DFT results

vdW-DF2 predicts that CdHg₂Se₂Te (Cmc2₁) (remark: doubtful: it includes the strain energy of another functional's geometry) has a ΔEf of -0.1 eV atom⁻¹.

HSE06 predicts that the CoPt₂Pd (112̄0) surface (R3̄m) (4.1 Å film) has an average DOS within approximately ±0.2 eV of the Fermi level of 0.331 states/eV per atom, a spin polarisation near the Fermi level of -17.57 % and a largest single-site spin moment (m_max) of 2.464 Bohr magnetons.